{"compound": "RbNbS3", "space_group": "Amm2", "method": "PET-OMAD-S (machine-learned potential)", "lowest zone-center optical phonon frequency (negative if imaginary) [cm^-1]": 83.07}
{"compound": "intermetallic Ti₄Mo₃", "space_group": "No. 8", "system": "-2% biaxial strain in the (010) plane", "method": "PBEsol+DMFT", "calculated band-gap energy [eV]": 0.0}
{"compound": "intermetallic LaPt", "space_group": "No. 194", "method": "HSE06", "C13 [GPa]": 60.35, "C33 [GPa]": 127.4, "C44 [GPa]": 22.99, "isotropic Poisson ratio (VRH)": 0.381, "vL (polycrystal) [km/s]": 3.333, "polycrystalline shear wave velocity [km/s]": 1.460}
{"compound": "CLa₂NNi₄Sb₂", "space_group": "No. 12", "system": "+1.5% uniaxial strain along [010]", "method": "rev-vdW-DF2", "mean density of states in a window of roughly ±0.2 eV centred on EF [states/eV per atom]": 0.704}
{"compound": "cesium gadolinium oxide (CsGdO₂)", "space_group": "No. 194", "system": "+4.5% biaxial strain in the (0001) plane", "method": "PBEsol", "net magnetic moment μ [μB per atom]": 1.8}
{"compound": "Ag₃NbS₃Te", "space_group": "No. 160", "system": "on the lattice of Ag3VS3Te", "method": "r2SCAN", "calculated band-gap energy [eV]": 1.6}
{"compound": "Cu₂SiTe₄Zn", "space_group": "No. 40", "method": "HSE06", "median of the energy distribution of optical transitions [eV]": 4.396}
{"compound": "HfPt2Se6", "space_group": "C2/m", "system": "on the lattice of TiPt2Se6", "method": "rev-vdW-DF2", "reflectivity at 589 nm [%]": 45.23, "refractive index at 589 nm": 3.822, "extinction coefficient k at 589 nm": 2.159, "refractive index at 193 nm": 1.931, "extinction coefficient k at 193 nm": 1.918}